Simulation summary

Crystal & System & Method & Result \\
\hline
[Co(C2O4)(OH)(H2O)3] species in an aqueous medium & octahedral, singlet, ligand bound by 2 carboxyl O; ligand, in any protonation state: oxalate & B3LYP-D4/C-PCM with no outer waters & minimum Co–O_carboxyl bond distance 1.879 Å; longest Co–O(carboxyl) bond length 1.884 Å; Co–OH distance 1.844 Å; length of the shortest Co–OH₂ bond 1.961 Å; largest Co–Ow bond distance 1.997 Å \\
intermediate state in In-N bond cleavage by HF(aq) in InN modeled as the cluster InCl2(H2O)-NHIn(OH)2(H2O) & 3 further explicit waters, etchant at 1 mol/L, a path on which the metal first binds the new group; at this point: with the bond whole and a new group other than water on the metal & B3LYP-D4/C-PCM & distance between the central In and the leaving N 2.221 Å; In-F bond length (entering group) 2.136 Å; bond angle between the newly attached and departing groups 88 deg \\